Within harmonic transition-state theory on optB88-vdW//rev-vdW-DF2, the reaction Ru(chd)(CO)2* → Ru(CO)2* + chd* on Ru(0001) (chd: 1,3-cyclohexadiene) (remark: the same calculation in rev-vdW-DF2 missed its lab check on barriers; DFT didn't follow the whole path; the saddle is mainly another motion than the bond's breaking) is found to have a log10 of the rate constant of the forward reaction in s⁻¹ at 200 °C of 1.7, a log10 of the rate constant of the forward reaction in s⁻¹ at 300 °C of 3.8, a log10 of the rate constant of the forward reaction in s⁻¹ at 400 °C of 5.3 and a 300 °C reverse rate constant per site at unit coverages, log10(k/s⁻¹) of 2.9.